DFT results

Task: estimate the r²SCAN + SOC result for SrTa2N4 (space group Cmcm).
Answer: r2SCAN gap with the coupling 0.61 eV

Task: estimate the r²SCAN + SOC result for Na<sub>4</sub>Sn<sub>2</sub>Si<sub>3</sub>O<sub>12</sub> (space group R-3c).
Answer: r2SCAN gap with the coupling 4.11 eV

Task: estimate the r²SCAN + SOC result for KLiTeCl<sub>6</sub> (space group P312).
Answer: r2SCAN gap with the coupling 2.90 eV

Task: estimate the r²SCAN + SOC result for Mg<sub>9</sub>Si<sub>5</sub> (space group R32).
Answer: r2SCAN gap with the coupling 0.18 eV